First-principles data

perovskite-phase SrTiO3 with Ca occupying 1 of the Sr sites and Zr occupying 1 of the Ti sites in 8 formula units, one SQS realization, zero-stress geometry, s.g. P1 by r2SCAN+rVV10 (remark: not checked against measurements) => mean bond length of Zr 2.062 Å, shortest bond of Zr 2.039 Å, effective coordination number of Zr 6, largest displacement of Zr from its ideal site 0.05 Å, largest displacement of O from its ideal site 0.46 Å